First-principles data

bilayer of MoSiGeN4 (N-Si-N-Mo-N-Ge-N from the bottom) on MoSi2N4 midway between AbBcBbA BaAcAaB and AbBcBbA CbBaBbC stacking, stacking listed bottom to top, anions in uppercase, layers strained to a common in-plane lattice constant by r2SCAN+rVV10 (remark: not checked against measurements) → energy relative to AbBcBbA BaAcAaB stacking 36.47 meV per unit cell, interlayer spacing between the facing atomic planes 3.083 Å, electrostatic potential step (vacuum above minus below) -581.5 mV